Simulation summary

| formula | case | theory | remark | result |
|---|---|---|---|---|
| SiCl₂I* decomposition to SiClI* + Cl* on the Si termination of C49-TiSi₂(021) in the a < c < b cell setting | - | harmonic transition-state theory on rev-vdW-DF2 | this method missed its lab check on barriers; the barrier may be far too high, as the path may not begin at the reactant's lowest pose | log10(k_rev/s⁻¹) at 300 °C, per site at unit coverages 2.7 |
| bcc Mo asymmetric Σ27 35.4° (1 4̄ 1)/(1̄1 4̄ 5) grain boundary with interstitial O | site ranked 8 of 87 by stability with a machine-learned interatomic potential (1 = most stable), 0.79 solute atoms/nm² | RPBE | not checked against measurements | solute segregation energy with respect to the most stable solute site in bulk Mo (negative for attraction) -2.34 eV |
| α-cristobalite SiO₂(101) with 4.9 Q3 silanols (single Si-OH) per nm² | reaction O-SiMe2(NMe2)* + H2O + H2O → O-SiMe2(OH)* + HNMe2 + H2O (co-reactant's ligand exchange; following O-H* + SiMe2(NMe2)2 → O-SiMe2(NMe2)* + HNMe2; the grafted Si is bonded to one O of the surface), slab model with a 1.63 nm² lateral cell | transition-state theory on ωB97M-V//r2SCAN+rVV10 | r2SCAN+rVV10 missed its lab check on barriers | log10 of the rate constant in s⁻¹ from the adsorbed state at 100 °C 2.6; log10 of the rate constant in s⁻¹ from the adsorbed state at 200 °C 4.7; log10 of the rate constant in s⁻¹ from the adsorbed state at 300 °C 6.1; log10 of the rate constant in s⁻¹ from the adsorbed state at 400 °C 7.1 |
| Ca + Ir system (two neutral atoms in free space) | lowest-energy electronic solution found, classical scattering integral over the repulsive part of the pair potential, energy as E_CM | scalar-relativistic LDA | not checked against measurements | σ_MT(E = 100 eV) 4.03 Å²; σ_MT(E = 300 eV) 2.63 Å²; σ_MT(E = 1000 eV) 1.49 Å²; σ_MT(E = 3000 eV) 0.789 Å² |